Calculated properties

InRhHf4 [P4/mmm]; PET-MAD-S 1.6 (machine-learned potential); lowest optical phonon at the zone centre (negative if imaginary): 58.40 cm⁻¹
Be7MgS5Se3 [P3m1]; r²SCAN; hole mass (harmonic mean over directions): 0.584 m_e
NaK3Se4O10 [Pm]; r²SCAN; calculated smallest direct gap: 2.193 eV
SbGaO3 [Pcca]; HSEsol+SOC; highest zone-centre vibration of the computed cell: 830.0 cm⁻¹
thortveitite-type yttrium pyrosilicate, biaxially strained by -0.75% in the (100) plane; PBEsol; energy relative to the unstrained cell: 0.847 meV/atom; mean in-plane stress, positive in tension: -1.398 GPa
Al2ZrZn3Ir6 [Immm], biaxially strained by -1.5% in the (100) plane; OFR2; density of states within about 0.4 eV of the Fermi level: 0.235 states/eV per atom
Al3Pd2Co [P4/mmm]; HSE06 (remark: doubtful: it relaxed to a cell whose proportions differ from the given one's by over 8%); net moment: 0.24 μB per atom
ScNb3Zr2 [P-62m], on the lattice of ScHf3Zr2; MS-B86bl; density of states within about 0.2 eV of the Fermi level: 1.311 states/eV per atom
iodine monofluoride [Cmcm]; HSE06+D3(BJ); calculated band gap: 1.66 eV
Ni2W [Immm], biaxially strained by +1% in the (001) plane; r2SCAN+rVV10; density of states within about 0.2 eV of the Fermi level: 0.565 states/eV per atom; mean Fermi velocity: 4.431 10⁵ m/s; energy relative to the unstrained cell: 3.953 meV/atom; mean in-plane stress, positive in tension: 5.204 GPa
Co2Ta [P-1]; SevenNet-0 (machine-learned potential); highest zone-centre vibration of the computed cell: 217.7 cm⁻¹
NaCsPH [P3m1]; GW (G0W0@HSE06); calculated band gap: 2.74 eV
cubic BaZrO3 [Pm-3m], -2% uniaxial strain along [001]; r²SCAN; energy relative to the unstrained cell: 5.638 meV/atom; uniaxial stress, positive in tension: -6.245 GPa
Ga4Sb3P [P-43m], -1.5% strain applied along the [111] axis; r²SCAN; lowest optical phonon at the zone centre (negative if imaginary): 63.25 cm⁻¹
cadmium orthosilicate [I4/mmm]; r²SCAN; volume: 10.4 Å³ per atom
BiMgCaCl [R-3m]; rVV10 (remark: without LO-TO splitting); top optical phonon: 240 cm⁻¹
AlMnH6 [R-3]; PBEsol; lowest optical phonon at the zone centre (negative if imaginary): 155.9 cm⁻¹
K2RbI3 [P-3m1]; evGW@r2SCAN; calculated band gap: 7.04 eV
Al6Sc2Y [P6/mmm]; HISS; volume: 19.1 Å³ per atom
GaZn2PN4 [I-4], (001) biaxial strain, ε∥ = +3%, ε⊥ = 0; HSE06; calculated band gap: 3.37 eV
Nb2O5 [C2/m], +1.6% uniaxial strain along [100], other dimensions held; r2SCAN+rVV10 (remark: doubtful: it relaxed to a cell whose proportions differ from the given one's by over 8%); calculated smallest direct gap: 2.961 eV [observed: unstrained Nb2O5 (orthorhombic, Pbam): band gap 3.5 eV]
Ta2PtAl3 [P3m1]; BLYP; volume: 17.5 Å³ per atom
NbTi2Si2 [P4/mbm], uniaxial [110] strain of +3%, laterally clamped; r²SCAN; density of states within about 0.2 eV of the Fermi level: 0.459 states/eV per atom; energy relative to the unstrained cell: 13.86 meV/atom; uniaxial stress, positive in tension: 9.231 GPa
BiRhI6 [C2], -0.75% uniaxial strain along [100]; r2SCAN+D3(BJ); lowest optical phonon at the zone centre (negative if imaginary): 19.26 cm⁻¹
MgZn4Se3Te2 [R3m]; PBEsol; lowest optical phonon at the zone centre (negative if imaginary): 25.61 cm⁻¹
Ga2Y2ScN5 [R3m], lattice fixed to that of ScIn2Ga2N5; HSE06; lowest optical phonon at the zone centre (negative if imaginary): -39.48 cm⁻¹
MnFr2I2Cl4 [I4/mmm]; HISS; net moment: 0.33 μB per atom
In2AlCo4Ge [Pmmm]; PBEsol; density of states within about 0.2 eV of the Fermi level: 0.506 states/eV per atom; spin polarisation near the Fermi level: 30.92 %; largest spin moment on one atom: 0.626 μB
MoV3 [Fm-3m]; r²SCAN; density: 7.461 g/cm³; mean distance to the nearest neighbour: 2.620 Å; lattice constant a: 6.050 Å; mean distance from Mo to its 8 nearest neighbours: 2.620 Å; mean distance from V to its 8 nearest neighbours: 2.620 Å
Sn2In4TeS [I-4]; HSE06; volume: 33.6 Å³ per atom
ZnSnPb2S4 [Pm]; HSE06; calculated smallest direct gap: 2.332 eV
ZrYAs [P4/nmm]; HSE06; lowest optical phonon at the zone centre (negative if imaginary): 118.3 cm⁻¹